Calculated properties

Q: What does HSE06+D3(BJ) give for Bi$_{2}$Te$_{2}$Se (Cm, no. 8) (remark: doubtful: it includes the strain energy of another functional's geometry)?
A: The formation energy referenced to the R3m phases of Bi$_{2}$Te$_{3}$ and Bi$_{2}$Se$_{3}$ is 12.93 meV/atom.